According to r²SCAN, quasi-harmonic to first order, spinel ZnSc2S4 has a r2SCAN-calculated average linear thermal expansivity at T = 300 K of 8.5 ppm/K, an average linear thermal expansion coefficient from 300 to 1000 K calculated with r2SCAN of 9.3 ppm/K, a mode-averaged Grüneisen parameter at 300 K calculated with the r²SCAN functional of 1.14 and an α_V B_T (300 K, r²SCAN) of 2.06 MPa/K.
At the r²SCAN+U level, orthorhombic Mn15WO32 (space group Fmmm) (remark: the magnetic order is undecided) shows a net magnetic moment μ of 0.06 μB/atom.
At the DFT (r2SCAN) level, trigonal Mg19Zn8N18 (space group P31m) shows a bulk modulus B_0 of 127 GPa.
According to DFT (r2SCAN), tetragonal AgCu2VSe4 (space group P-42m) has a shear modulus of 16 GPa and a Young's modulus of 42 GPa.
According to r²SCAN+rVV10, rhombohedral KTmSe2 (space group R-3m) has a bulk modulus B_0 of 44 GPa.
According to r²SCAN+rVV10, for the best-conducting or the mean polarisation, rhombohedral Ca3NdTbTe2Se3 (space group R3m) (remark: above a zero of ε1 at 0.23 eV that is too damped to count) has an energy of the first plasmon for the polarisation of highest conductivity or averaged over polarisations of 1.68 eV.
According to r²SCAN+rVV10, tetragonal ordered Ga0.5Al0.5N (102) (space group I-42d) has an ionization potential (IP) of 5.90 eV.
According to r²SCAN+rVV10, monoclinic RuPS (space group P2_1/c) has a calculated density of 6.01 g/cc, an energy relative to competing phases of -74 meV per atom and a cohesive energy of 5.23 eV per atom. As measured, it has a density of 6.04 g/cm³ (arsenopyrite type, 298 K, X-ray density).